Computed values

DD-PBE0 run on Cl on O's site in amorphous In-Zn oxide (In:Zn = 2:1) (remark: a learned potential made the glass; not checked against measurements; the sites that gave a value needn't be typical) finished: site-to-site standard deviation of the oxygen vacancy filling energy (from ½Cl2, charge 0 → +1, E_F at the conduction band minimum) = 0.27 eV